Calculated properties

[PET-OMAD-S+D3(BJ) (machine-learned potential)] orthorhombic SeOF₂ (Pca2₁, no. 29): lowest optical phonon at the zone centre (negative if imaginary) = 42.35 cm⁻¹
[MACE-MPA-0 (machine-learned potential)] rhombohedral ordered Sn₀.₃Si₀.₇ (R3m, no. 160): lowest optical phonon at the zone centre (negative if imaginary) = 42.00 cm⁻¹
[HISS] rhombohedral Rb₄HgP₂ (rubidium mercury phosphide) (R3̄m, no. 166): lowest optical phonon at the zone centre (negative if imaginary) = 39.63 cm⁻¹
[DFT (r2SCAN)] tetragonal MnCoSi₄ (manganese cobalt silicide) (P4/mmm, no. 123): lowest optical phonon at the zone centre (negative if imaginary) = 112.8 cm⁻¹